DFT results

gas-phase negative-ion formation process AsH + e⁻ → H⁻ + As; CCSD(T)//ωB97X-D3(BJ) (remark: not checked against measurements); thermodynamic threshold energy at 0 K: 1.96 eV
gas-phase ion-pair formation e⁻ + SnCl2(NEt2) → SnCl(NEt2)⁺ + Cl⁻ + e⁻; PBE0-D3(BJ)//ωB97X-D3(BJ) (remark: not checked against measurements); thermodynamic threshold energy at 0 K: 6.31 eV
gas-phase dissociative ionization e⁻ + SnMe2(iPr) → SnMe2 + iPr⁺ + 2 e⁻; r²SCAN-D4//ωB97X-D3(BJ) (remark: not checked against measurements); thermodynamic threshold energy at 0 K: 8.67 eV
gas-phase dissociative ionization e⁻ + Mo(NtBu)(NH2) → Mo(NH2) + NtBu⁺ (rearranged) + 2 e⁻; ωB97M-V//ωB97X-D3(BJ) (remark: not checked against measurements; a structure keeps a stray imaginary mode); thermodynamic threshold energy at 0 K: 10.55 eV
dissociative electron attachment to gas-phase SI$_{2}$ yielding I⁻ and SI; CCSD(T)//ωB97X-D3(BJ) (remark: not checked against measurements); thermodynamic threshold energy at 0 K: -1.41 eV
reaction BH$_{2}$(CO)(g) + e⁻ → BH$_{2}$⁺(g) + CO(g) + 2e⁻; ωB97M-V//ωB97X-D3(BJ) (remark: not checked against measurements); thermodynamic threshold energy at 0 K: 10.44 eV
fragmentation of an isolated MoBr$_{2}$(CO)$_{4}$ molecule into MoBr$_{2}$(CO)$_{3}$⁻ and CO upon electron attachment; PBE0-D3(BJ)//ωB97X-D3(BJ) (remark: not checked against measurements); thermodynamic threshold energy at 0 K: -2.16 eV
gas-phase dissociative electron attachment e⁻ + InH2(hmds) → InH(hmds)⁻ + H, hmds: bis(trimethylsilyl)amido; PBE0-D3(BJ)//ωB97X-D3(BJ) (remark: not checked against measurements); thermodynamic threshold energy at 0 K: 0.91 eV